DFT results

* In5Ga2N3As4 in R3m: DFT (PBEsol) mean density of states in a window of roughly ±0.4 eV centred on E_F 0.157 states/eV per atom
* La4Cu3Ge in Pmm2: DFT (PBEsol) mean density of states in a window of roughly ±0.4 eV centred on E_F 1.057 states/eV per atom, maximum zone-centre vibrational frequency of the computational cell 182.4 1/cm
* Ti2CoAl8 in P4/mmm: DFT (r2SCAN) mean density of states in a window of roughly ±0.4 eV centred on E_F 0.432 states/eV per atom
* W2TiCuAl8 in P312: DFT (PBEsol) mean density of states in a window of roughly ±0.4 eV centred on E_F 0.561 states/eV per atom, G_VRH 60.89 GPa, Hill Young's modulus E_H 159.1 GPa, elastic stiffness constant C11 198.3 GPa, elastic stiffness constant C12 100.3 GPa, elastic stiffness constant C13 100.8 GPa
* Hf3TaRh4 in Cm: DFT (PBEsol) mean density of states in a window of roughly ±0.4 eV centred on E_F 0.630 states/eV per atom, G_VRH 41.96 GPa, Hill Young's modulus E_H 117.4 GPa, maximum zone-centre vibrational frequency of the computational cell 208.9 1/cm, mixing enthalpy with respect to P21/m TaRh and P21/m HfRh 20.34 meV/atom, polycrystalline Poisson's ratio ν (Hill average) 0.399
* Mo3Rh5 in Amm2: DFT (PBEsol) mean density of states in a window of roughly ±0.4 eV centred on E_F 0.781 states/eV per atom, G_VRH 158.7 GPa, Hill Young's modulus E_H 404.7 GPa, polycrystalline Poisson's ratio ν (Hill average) 0.275, longitudinal wave velocity of the polycrystalline aggregate 6.562 km s⁻¹, transverse acoustic velocity v_T in polycrystalline form 3.655 km s⁻¹
* MgSc2HfN4 in P2/m: DFT (PBEsol) mean density of states in a window of roughly ±0.4 eV centred on E_F 0.068 states/eV per atom
* Ti2GeAsTe2 in P-4m2: HSE06+D3(BJ) mean density of states in a window of roughly ±0.4 eV centred on E_F 0.307 states/eV per atom
* La3Tl2 in Immm: rev-vdW-DF2 mean density of states in a window of roughly ±0.4 eV centred on E_F 1.105 states/eV per atom
* Hf6C2O in P-31m: DFT (PBEsol) mean density of states in a window of roughly ±0.4 eV centred on E_F 0.716 states/eV per atom, G_VRH 89.14 GPa, Hill Young's modulus E_H 228.6 GPa, elastic stiffness constant C11 307.5 GPa, elastic stiffness constant C12 108.6 GPa, elastic stiffness constant C13 111.9 GPa
* ZnTa2Se6 in P4_2/mnm: DFT (PBEsol) mean density of states in a window of roughly ±0.4 eV centred on E_F 0.366 states/eV per atom
* Mg2LaYSc2Pt4 in C222: hybrid DFT (HSE06) mean density of states in a window of roughly ±0.4 eV centred on E_F 0.546 states/eV per atom, maximum zone-centre vibrational frequency of the computational cell 345.3 1/cm, mixing enthalpy with respect to I-4m2 MgLaScPt2 and I-4m2 MgYScPt2 -0.036 meV/atom
* PtPb in P63/mmc: DFT (r2SCAN) mean density of states in a window of roughly ±0.4 eV centred on E_F 0.452 states/eV per atom, maximum zone-centre vibrational frequency of the computational cell 160.9 1/cm
* TaSnSe4 in P2/m: HSE06+D3(BJ) mean density of states in a window of roughly ±0.4 eV centred on E_F 0.281 states/eV per atom
* Ti6AgIn in Pm-3: DFT (r2SCAN) mean density of states in a window of roughly ±0.4 eV centred on E_F 1.117 states/eV per atom, maximum zone-centre vibrational frequency of the computational cell 319.6 1/cm
* HfZrSeTe3 in Cm: rVV10 mean density of states in a window of roughly ±0.4 eV centred on E_F 0.255 states/eV per atom
* Mn2Al in Fmmm: hybrid DFT (HSE06) (remark: doubtful: a missing or small moment may come from starting with too little spin, or none) mean density of states in a window of roughly ±0.4 eV centred on E_F 0.665 states/eV per atom
* LuCu2O4 in I41/a: HISS mean density of states in a window of roughly ±0.4 eV centred on E_F 0.121 states/eV per atom, spin polarization P close to the Fermi level 100 %, maximum atom-resolved spin moment 0.525 Bohr magnetons
* Rb2KPdCl2F4 in I4/m: hybrid DFT (HSE06) mean density of states in a window of roughly ±0.4 eV centred on E_F 0.275 states/eV per atom
* LaPbO in P4/nmm: DFT (PBEsol) (remark: doubtful) mean density of states in a window of roughly ±0.4 eV centred on E_F 0.297 states/eV per atom
* CaMg2PdPt in Cmcm: r²SCAN+SOC mean density of states in a window of roughly ±0.4 eV centred on E_F 0.344 states/eV per atom
* HfNb2Ti3N6 in P312: WC mean density of states in a window of roughly ±0.4 eV centred on E_F 0.527 states/eV per atom
* HfCu4Zn in F-43m: PBEsol+SOC mean density of states in a window of roughly ±0.4 eV centred on E_F 0.281 states/eV per atom
* WIrNiSi3 in Pmm2: hybrid DFT (HSE06) mean density of states in a window of roughly ±0.4 eV centred on E_F 0.417 states/eV per atom